{"compound": "Li2Ta4O11 (lithium tantalum oxide)", "space_group": "R-3c, no. 167", "system": "(10-14) slab", "method": "r2SCAN", "surface energy [J/m^2]": 1.10}
{"compound": "CuMg7In8F40 (copper magnesium indium fluoride)", "space_group": "P-1, no. 2", "system": "(111) slab", "method": "r2SCAN", "surface energy [J/m^2]": 0.88}
{"compound": "Sm2CoGa8", "space_group": "P4/mmm", "system": "(100) surface, no spin", "method": "r2SCAN", "surface energy [J/m^2]": 1.03}
{"compound": "MnMoN2 (manganese molybdenum nitride)", "space_group": "Pbcm, no. 57", "system": "(021) slab", "method": "r2SCAN", "remark": "perhaps lowered by a distortion", "surface energy [J/m^2]": 2.21}